Simulation summary

crystal; system; theory; remark; result
non-crystalline GeO2; one H2O molecule, most favorable site in one cell, center to nearest glass atom 1.74 Å before insertion, shortest contact after insertion 1.75 Å for H–O; r2SCAN+rVV10; "not checked against measurements; a learned potential made the glass"; "solution energy (from the free gas, negative if bound) -0.75 eV; zero-point correction to the solution energy 0.12 eV"
the reaction HfNI2* → HfNI* + I* on Hf/N-terminated HfN(100); -; r2SCAN+rVV10//rev-vdW-DF2; this method puts whole depositions too far uphill; reaction energy (each species adsorbed separately) 0.23 eV
corundum (aluminum oxide); Zn(Al)–H(i) complex, overall spin moment 0 μB when the defect charge is 0, 1 μB when it is -1, metastable arrangement when it is -1; HISS; "one charge is never the lowest (negative U); this method missed its lab check"; "transition level above valence band (0/-1) 7.63 eV; transition level below conduction band (0/-1) 1.81 eV"
non-crystalline Hf2Si2O5N2; reaction Hf-O + HCl → Hf-Cl + H-O of one molecule with one Hf-O bond, at one 2.24 Å bond chosen for its low-energy transition state, attacked Hf coordinated by 3 O and 2 N, leaving O by 1 Si and 2 Hf at 110° and 112° to that bond; r2SCAN on r2SCAN+rVV10 geometries; "the same calculation in r2SCAN+rVV10 missed its lab check on reaction energies; a learned potential made the glass; other bonds change too; the search is unsure in glasses with a metal; the molecule falls apart with no barrier; the attacked bond doesn't fully break; includes a lasting rearrangement of the glass"; reaction energy (from the free gas and the empty glass, negative if favourable) -0.27 eV